Cd2Zn2TeS3 (Cm); HSE06; calculated energy band gap: 1.28 eV
K3Rb5Pd4S4Se4 (P1); MACE-MPA-0+D3(BJ) (machine-learned potential); transverse acoustic velocity vT in polycrystalline form: 1.817 km/s; elastic Debye temperature θD: 202.7 K